Computed values

- surface-hydroxylated m-HfO<sub>2</sub>(001) (7.6 OH_br/nm²), surface Hf atom (bonded to 6 O, and to Cl of the adsorbate; 1.1 Å below the adsorbate-free surface's top heavy atom) beside reacted SiMe3Cl (split into C3H9Si (on O) and Cl (on Hf)), adsorbate coverage of 0.95 per nm²: PBEsol ΔSCF on r2SCAN+rVV10 geometries (remark: its lab check passed, but had no case like this; other products may be lower; less sure for a transition metal in a compound) core-level Hf 4f7/2 binding-energy shift (relative to the substrate's own line) -0.09 eV